First-principles data

Compound  Space group  Case  Functional  Remark  Result  measured
rhombohedral Bi3ScO6  R-3  -  r²SCAN+rVV10  -  shear elastic modulus 35 GPa; E-modulus 93 GPa  -
Tm2Hg  Pnma  (112) surface  r²SCAN+rVV10  -  surface formation energy 1.5 J/m2  -
Ba3Ge2B6O16  P-1  -  r2SCAN  -  highest zone-centre vibrational wavenumber excluding the longitudinal-optical (LO) shift 1379 cm⁻¹; differential Raman cross-section per unit volume of the most intense peak between 120 and 400 cm⁻¹ 16.6 10⁻⁹ per cm and steradian; fraction of the full spectrum's integrated Raman intensity due to the strongest line from 120 to 400 cm⁻¹ 8 %; total Raman scattering efficiency in the 120–400 cm⁻¹ range (excluding LO modes) 89.5 10⁻⁹ per cm and steradian  -
alpha′-FeCo  -  transition: Curie  r²SCAN linear response, Monte Carlo  -  TC (linear response) 2355 K  Curie temperature = 1253 K (ordered cubic, CsCl type)
orthorhombic AcAsO  P222_1  -  HSE06  -  calculated energy band gap 1.1 eV  -
YMoN3  C2/c  -  r²SCAN with the gap of HSE06, with independent particles  -  film k at 633 nm 0.00; n (film, λ = 633 nm) 2.85  -
columbite-type CdNb2O6  -  -  r2SCAN  -  bulk modulus 143 GPa  -
monoclinic Ge3Te4  C2/m  temperature: 300, mass of: Ge, mass: 145.0  Boltzmann equation in r²SCAN+rVV10, with Ge's mass set to 145  without scattering by electrons; metallic, and in good metals electrons carry most of the heat; the lattice part leaves out scattering by electrons, so may be too high  orientation-averaged phonon thermal conductivity at 300 K from the Boltzmann transport equation using r²SCAN and a modified mass for one element 1.15 W m-1 K-1; maximum directional κL at 300 K from the r2SCAN phonon Boltzmann transport equation with one element's mass modified 1.80 W m-1 K-1; lattice thermal conductivity along the least conductive direction at 300 K (BTE, r2SCAN, one element's atomic mass modified) 0.50 W m-1 K-1; ratio of κph along the most conductive direction to that along the least conductive at 300 K with one element assigned a different mass (Boltzmann transport, r²SCAN meta-GGA) 3.61; direction-averaged κL at 300 K without isotope scattering (r2SCAN phonon BTE, modified atomic mass for one element) 1.16 W m-1 K-1; BTE-calculated LTC along the a axis at 300 K using r2SCAN with one element assigned a different mass 0.65 W m-1 K-1  -
BiSc6Se5  C2/m  -  r²SCAN, from the optical spectrum  -  free-carrier plasma energy 3.40 eV  -
monoclinic ZrNb5C4  C2/m  -  r2SCAN  -  shear elastic modulus 108 GPa; E-modulus 281 GPa  -
Ta2Fe3Ga  P63/mmc  (11-21) surface  r2SCAN  -  surface formation energy 2.7 J/m2  -
DySb3S6  P21/m  -  r²SCAN+rVV10  -  ρ_calc 4.92 g/cm3; signed distance to the hull of all other phases (positive above) 4 meV per atom  -
monoclinic ThTa2O7  C2/m  -  HSE06  -  ion-clamped dielectric constant 4.63; lowest zone-center optical phonon frequency 56 cm⁻¹; maximum phonon frequency ω_max at Γ (with NAC) 840 cm⁻¹  -
orthorhombic Ta2Ni3Se8  Pbam  temperature: 300, carriers: holes, doping: 19  r2SCAN  -  AMSET-calculated p-type mobility at 300 K along the axis with the second-highest mobility 19 cm² V⁻¹ s⁻¹; fraction of hole scattering due to polar phonons in the pure crystal at 300 K 84 %; Fröhlich scattering rate for holes in the pristine material at 300 K 31.4 per ps; hole mobility at p = 10¹⁹ cm⁻³ and 300 K (AMSET) 10 cm² V⁻¹ s⁻¹; p-type conductivity at p = 10¹⁹ cm⁻³ and 300 K (AMSET) 16 S/cm; AMSET best-axis power factor S²σ at optimal hole doping at 300 K 37.0 μW/(cm K²)  -
CaAg2Ge2  I4/mmm  -  r2SCAN  -  r2SCAN electron-phonon resistivity at 300 K in the lowest-resistivity direction, including any SOC correction 8.46 μΩ cm  -
Hf2AuSb3  P-4m2  -  r²SCAN, for the best-conducting or the mean polarisation  above a zero of ε1 at 1.44 eV that is too damped to count  lowest plasmon energy ħω_p (highest-conductivity or averaged polarization) 16.78 eV  -
Ta2Se3  P21/m  -  r²SCAN+rVV10  -  plasma frequency along the a axis 1.65 eV; intraband plasma frequency for b-axis polarisation 2.93 eV; intraband plasma frequency for c-axis polarisation 1.45 eV; highest Drude plasma frequency along any direction 2.93 eV  -
tetragonal ScIn3S6  I4_1/amd  -  r2SCAN  -  electronic contribution to the dielectric constant from r2SCAN 6.43  -
tetragonal Cu2HgO4(103)  I4_1/a  -  r2SCAN  -  surface formation energy 1.3 J/m2  -
RbAsF6  R-3  -  r²SCAN+rVV10  -  ρ_calc 3.97 g/cm3; atomization energy per atom 3.81 eV/atom  -
Tb2CTe  P63/mmc  -  Boltzmann equation in r²SCAN  without scattering by electrons; metallic, and in good metals electrons carry most of the heat; the lattice part leaves out scattering by electrons, so may be too high  ratio of largest to smallest principal lattice thermal conductivity at 300 K from the phonon Boltzmann equation at the r²SCAN level 1.05; lattice thermal conductivity along the least conductive direction at 300 K (r2SCAN) 5.40 W m-1 K-1; average lattice thermal conductivity at 300 K from the Boltzmann transport equation with r2SCAN 5.60 W m-1 K-1  -
rhombohedral Zr3ON  R-3  -  r²SCAN+rVV10  -  formation enthalpy -2.0 eV/atom  -
monoclinic Al2Si2O7  C2/c  -  r2SCAN  -  shear elastic modulus 88 GPa; E-modulus 220 GPa  -
rhombohedral Nb2Cr2C3  R-3m  -  r2SCAN  -  total magnetic moment per atom 0.0 μB/atom  -